compound & symmetry & system & method & remark & on-site spring constant k$_{min}$ of silicon in the most compliant direction [eV/Å²] & intermediate principal on-site spring constant k$_{mid}$ of silicon [eV/Å²] & on-site spring constant k$_{max}$ of silicon in the direction of greatest stiffness [eV/Å²] \\
\hline
wurtzite GaN & P63mc & Si on N's site, neutral, 1 unpaired electron & DFT (PBEsol) & from a small supercell, whose images affect the defect strongly & 14.0 & 17.5 & 21.0 \\